Task: estimate the HSE06 result for interstitial O in amorphous In-Zn oxide (In:Zn = 1:1) (at a site where it rests at charge 0 as a peroxide ion, with O bonded to Zn at 1.98 Å, Zn at 2.10 Å, In at 2.62 Å, and O bonded to Zn at 2.03 Å, In at 2.11 Å) (remark: a learned potential made the glass; not checked against measurements, and a related check on crystals missed; one site in one model).
Answer: transition level above valence band (0/-2) 1.38 eV

Q: What does r2SCAN+rVV10 give for a full inhibitor layer of aniline (bound by aniline → C6H6N* + ½ H2) on bare Cu(110) (1.08 nm² cell, 3.7 molecules per nm²)?
A: The work function is 3.71 eV.